Simulation summary

Formula & Case & Method & Remark & Calculated gap of the thin slab with its surface states (at the transition state) [eV] \\
\hline
(101) surface of α-cristobalite SiO$_2$ with 4.9 Q³ silanols per nm² & reaction O-Zr(NEtMe)3* + H → O-Zr(NEtMe)2(NMeCHMe)* + H2 (hydrogen abstraction by a radical; following O-H* + Zr(NEtMe)4 → O-Zr(NEtMe)3* + HNEtMe; the grafted Zr is bonded to one O and one OH of the surface), in-plane supercell area of 1.63 nm² & r2SCAN+rVV10 & the saddle may be that of another motion & 1.92 \\